Simulation summary

compound & space group & case & theory & remark & ZPL position for electron capture by a center of charge 0 [eV] & E_rel (e⁻ capture at q = 0) [eV] & average phonon energy ⟨ħω⟩ for electron trapping at a defect of charge 0 [meV] & lower bound on the Huang–Rhys factor S for electron capture in charge state 0 & classical ΔEb for nonradiative electron capture at charge 0 [eV] & photoluminescence peak energy for radiative recombination of a conduction-band electron with the defect in charge state 0 [eV] \\
\hline
Li3Zn2SbO6 & C2/m & Si on Sb's site & r²SCAN with HSE06 band edges & further charges may be stable & 3.10 & 1.17 & 68 & 17.3 & 0.79 & 1.93 \\